DFT results

PBEsol+D3 gives neutral N_{As} (site 2 of 3) in Ga8NAs7 (space group R3, No. 146) (32-atom cell, μ_i = μ_i(pure element)) an energy of formation of -0.37 eV. SevenNet-l3i5 (machine-learned potential) gives neutral V_{Ti} (site 1 of 3) in Ti5Ta2Pd (space group Fmm2, No. 42) (32-atom cell, μ_i = μ_i(pure element)) (remark: doubtful) an energy of formation of 1.08 eV.